DFT results

r2SCAN+U run on FeCrSeO₆ (P312) finished: volume per atom = 9.9 Å3/atom
r2SCAN+rVV10 run on Rb₂TaBr₆ (I4/mmm) finished: volume per atom = 32.1 Å3/atom